First-principles data

Ag substituting for one Ru atom at a depth of 0.7 Å in Ru(10-10)
functional: BEEF-vdW on rescaled rev-vdW-DF2 geometries
remark: the same calculation in rev-vdW-DF2 missed its lab check on pure metals
substitution energy (Ag taken from solid Ag, Ru returned to solid Ru): 0.83 eV
segregation energy (from the like site 4.6 Å deep, negative if this site is favored): -0.98 eV

Be_W in a-WN, mean value over the sites sampled
functional: DFT (r2SCAN)
remark: not checked against measurements; a learned potential made the glass
substitution energy (against bulk Be and bulk W): -0.54 eV

Co(0001) (FM state) with Zn on one Co site 1.9 Å deep
functional: BEEF-vdW on rescaled rev-vdW-DF2 geometries
remark: the same calculation in rev-vdW-DF2 missed its lab check on pure metals
substitution energy (Zn taken from solid Zn, Co returned to ferromagnetic solid Co): 0.32 eV
segregation energy (from the like site 4.0 Å deep, negative if this site is favored): 0.11 eV

single Ru_Al defect 2.8 Å beneath the Al-terminated RuAl(100) surface
functional: BEEF-vdW on rescaled rev-vdW-DF2 geometries
remark: the same calculation in rev-vdW-DF2 missed its lab check on pure metals; magnetic, but relaxed without spin
substitution energy (Ru taken from solid Ru, Al returned to solid Al): 2.32 eV

Cu(110) with one top-layer Cu atom replaced by Ni
functional: RPBE on rescaled rev-vdW-DF2 geometries
remark: the same calculation in rev-vdW-DF2 missed its lab check on pure metals
substitution energy (Ni taken from ferromagnetic solid Ni, Cu returned to solid Cu): 0.41 eV
segregation energy (from the like site 3.7 Å deep, negative if this site is favored): 0.44 eV

As substituting for one W atom at a depth of 1.5 Å in W(100), arsenic relaxes away from the ideal site
functional: r2SCAN+rVV10 on rescaled rev-vdW-DF2 geometries
remark: the same calculation in rev-vdW-DF2 missed its lab check on pure metals; metastable, as the impurity lies over 1 eV lower away from the site
substitution energy (As taken from gaseous AsH3 minus 3/2 H2, W returned to solid W): 0.62 eV
segregation energy (from the like site 4.6 Å deep, negative if this site is favored): -1.00 eV

N_Sc defect 4.9 Å beneath the Al/Sc-terminated (111) surface of Al3Sc, nitrogen relaxes away from the ideal site
functional: BEEF-vdW on rescaled rev-vdW-DF2 geometries
remark: the same calculation in rev-vdW-DF2 missed its lab check on pure metals
substitution energy (N taken from gaseous NH3 minus 3/2 H2, Sc returned to solid Sc): 2.55 eV

one Pt atom filling a single Ti vacancy 4.0 Å beneath the Al-terminated (110) facet of Al3Ti
functional: RPBE on rescaled rev-vdW-DF2 geometries
remark: the same calculation in rev-vdW-DF2 missed its lab check on pure metals
substitution energy (Pt taken from solid Pt, Ti returned to solid Ti): -0.38 eV

As substituting for one Rh atom at a depth of 5.2 Å in Rh(110)
functional: rev-vdW-DF2
remark: this method missed its lab check on pure metals
substitution energy (As taken from gaseous AsH3 minus 3/2 H2, Rh returned to solid Rh): -0.94 eV

substitutional platinum impurity on a host site 4.0 Å below the stepped (321) face of molybdenum
functional: BEEF-vdW on rescaled rev-vdW-DF2 geometries
remark: the same calculation in rev-vdW-DF2 missed its lab check on pure metals
substitution energy (Pt taken from solid Pt, Mo returned to solid Mo): 0.35 eV

I in place of one Al atom in the top plane of the Al-terminated γ-TiAl(110) surface, indices of the four-atom cell
functional: BEEF-vdW on rescaled rev-vdW-DF2 geometries
remark: the same calculation in rev-vdW-DF2 missed its lab check on pure metals
substitution energy (I taken from gaseous HI minus ½ H2, Al returned to solid Al): -0.63 eV
segregation energy (from the like site 5.5 Å deep, negative if this site is favored): -3.27 eV

W in place of one Al atom in the top plane of the Al/Ni-terminated NiAl(110) surface
functional: rev-vdW-DF2
remark: this method missed its lab check on pure metals
substitution energy (W taken from solid W, Al returned to solid Al): 2.72 eV
segregation energy (from the like site 4.2 Å deep, negative if this site is favored): 0.34 eV

Ta in place of one Si atom 3.1 Å below the Si-terminated PtSi(011) surface, axes b < a < c
functional: rev-vdW-DF2
remark: this method missed its lab check on pure metals
substitution energy (Ta taken from solid Ta, Si returned to solid Si): 1.54 eV
segregation energy (from the like site 5.1 Å deep, negative if this site is favored): -0.33 eV

Al in place of one N atom 0.8 Å below the N-terminated ε-TaN(10-11) surface, aluminum relaxes away from the ideal site
functional: rev-vdW-DF2
remark: this method missed its lab check on pure metals
substitution energy (Al taken from solid Al, N returned to gaseous NH3 minus 3/2 H2): 1.32 eV
segregation energy (from the like site 4.8 Å deep, negative if this site is favored): -6.81 eV

S in place of one Si atom 0.6 Å below the Ni-terminated δ-Ni2Si(100) surface, axes b < a < c, S relaxes off the site
functional: BEEF-vdW on rescaled rev-vdW-DF2 geometries
remark: the same calculation in rev-vdW-DF2 missed its lab check on pure metals; the clean slab may be magnetic
substitution energy (S taken from gaseous H2S minus H2, Si returned to solid Si): -0.45 eV

Cu on Hf's site in amorphous Hf41Si11N48, mean over sites
functional: RPBE on r2SCAN geometries
remark: not checked against measurements; a learned potential made the glass
substitution energy (against bulk Cu and bulk Hf): 2.70 eV